DFT results

KNaCuAsS4 (I-4, no. 82) | r2SCAN+rVV10 | net spin moment 0.0 μB/atom
BePd2S3 (C2/m, no. 12) | Boltzmann equation in r2SCAN | r2SCAN BTE coherent share of κ_lat at 300 K 0.39 % | κL,max/κL,min at 300 K (r2SCAN, BTE) 2.44 | minimum principal component of κph(300 K) from the BTE at the r²SCAN level 13.91 W/(m·K) | average relative linewidth ⟨Γ/ω⟩ at 300 K from the r2SCAN phonon Boltzmann equation 0.65 % | mean phonon thermal conductivity at 300 K calculated with the r2SCAN functional 22.3 W/(m·K)